According to DD-RSH-CAM, a Cr interstitial defect in B-Nb₂O₅ [C2/c] (remark: a lower state may be missing; less sure for a partly filled d or f shell; this method missed its lab check) has a transition level above valence band (+1/0) of 4.61 eV and a transition level below conduction band (+1/0) of 0.21 eV. According to r2SCAN, a C–B defect pair (Cᵢ–B_Si) in 4H-CSi (ground-state structure at each charge state q) (remark: its two charges lie on unlike sites or axes; not checked against measurements) has a transition level above valence band (+1/0) of 1.32 eV, a pressure coefficient of the transition level's height above the valence band (+1/0) of 4 meV/GPa and a pressure coefficient of the transition level's depth below the conduction band (+1/0) of -2 meV/GPa. According to DD-r2SCAN, a substitutional Cl impurity in C [Fd-3m] (spin magnetic moments of 1 and 2 μB in charge states +2 and +1, respectively) (remark: the spin is unsure) has a transition level above valence band (+2/+1) of 1.23 eV and a transition level below conduction band (+2/+1) of 4.35 eV. At the r2SCAN level, Ca on Hf's site next to interstitial F in monoclinic HfO2 [P21/c] (net spin 0 μB at charge -1 and 1 μB at charge -2) (remark: the same atoms are lower as another defect; it has rearranged away from the named sites; one charge is never the lowest (negative U); this method missed its lab check) shows a transition level above valence band (-1/-2) of 1.68 eV and a transition level below conduction band (-1/-2) of 2.91 eV.